Formula; Symmetry; System; Theory; Result
wurtzite CdSe; -; under uniaxial strain of -3% in the [0001] direction; LAK; "energy difference ΔE with respect to the unstrained lattice 4.846 meV atom⁻¹; uniaxial stress (tension positive) -1.704 GPa"
monoclinic Ge₃NbSi₃Ta₂; C2, No. 5; -; PBEsol; D(E) averaged from about 0.2 eV below to about 0.2 eV above EF 0.370 states/eV per atom